Simulation summary

crystal, case, theory, remark, Arrhenius activation energy for molecular desorption (250 °C) [eV], log10 of the prefactor of molecular desorption in s⁻¹ at 250 °C, log10 of the rate coefficient for molecular desorption in s⁻¹ at 150 °C, log10 of the rate coefficient for molecular desorption in s⁻¹ at 250 °C, log10 of the rate coefficient for molecular desorption in s⁻¹ at 350 °C, log10 of the rate coefficient for molecular desorption in s⁻¹ at 450 °C
"native oxide of Co metal (wurtzite CoO(0001) model, 5.7 bridging OH groups per nm²)", "MoOF4 adsorbed, 1.40 nm² supercell", transition-state theory on r2SCAN+rVV10, not checked against measurements; includes a rearrangement of the surface, 2.76, 17.6, -15.4, -9.0, -4.8, -1.7